When a Ga atom (bonded to 5 O; 3.97 Å from the defect) at an O vacancy (charge +2; the missing O was bonded to 2 In and 1 Ga; nearest metals Ga at 2.4 Å, In at 2.5 Å, In at 2.5 Å, Ga at 3.0 Å and Zn at 3.1 Å) in InGaZnO4 (amorphous) is calculated with r²SCAN (remark: such values missed their lab check; a learned potential made the glass), the quadrupole coupling C_Q of ⁷¹Ga is -11.4 MHz and the field-gradient asymmetry η is 0.69. When a Ga atom (with a share of the trapped electrons; neighbours O at 1.87, 1.96 and 2.02 Å; nearest metal Ga at 2.63 Å; 1.26 Å from the defect) at an O vacancy (charge 0; the missing O was bonded to 2 Ga; nearest metals Ga at 1.3 Å, Ga at 1.6 Å, Ga at 3.0 Å, Ga at 3.5 Å and Ga at 3.7 Å) in Ga2O3 (amorphous) is calculated with r²SCAN (remark: such values missed their lab check; a learned potential made the glass; includes a lasting rearrangement of the glass), the quadrupole coupling C_Q of ⁷¹Ga is -30.6 MHz and the field-gradient asymmetry η is 0.66. We ran HSE06 on r²SCAN geometries on a Ga atom (bonded to 4 O; 3.44 Å from the defect) at an O vacancy holding one H (charge -1; as H on metal; the missing O was bonded to 1 In and 2 Ga; nearest metals Ga at 1.5 Å, In at 1.6 Å, Ga at 2.3 Å, Ga at 3.3 Å and Zn at 3.6 Å) in amorphous In-Ga-Zn oxide (In:Ga:Zn = 1:4:1) (remark: such values missed their lab check; a learned potential made the glass; metals trap two of the electrons, and in HSE06 such forms are almost never as stable as charge +1; the sign means little, as η is near 1) and found that its quadrupole coupling C_Q of ⁷¹Ga is 4.5 MHz. We ran r²SCAN on a Ga atom (with a share of the trapped electrons; neighbours O at 1.88, 1.92 and 1.92 Å; nearest metal Ga at 2.56 Å; 1.55 Å from the defect) at an O vacancy (charge 0; the missing O was bonded to 1 In and 2 Ga; nearest metals Ga at 1.5 Å, Ga at 1.6 Å, In at 2.3 Å, Zn at 3.1 Å and Ga at 3.4 Å) in amorphous In-Ga-Zn oxide (In:Ga:Zn = 1:1:2) (remark: such values missed their lab check; a learned potential made the glass) and found that its quadrupole coupling C_Q of ⁷¹Ga is -17.8 MHz and its field-gradient asymmetry η is 0.57.